| compound | case | functional | closest cobalt–nitrogen distance, charge state +2 [Å] | Co displacement from the ideal lattice site, charge state +2 [Å] | closest cobalt–nitrogen distance, charge state +1 [Å] | Co displacement from the ideal lattice site, charge state +1 [Å] |
|---|---|---|---|---|---|---|
| wurtzite InN | cobalt substitutional on indium | r2SCAN | 1.81 | 0.01 | 1.91 | 0.02 |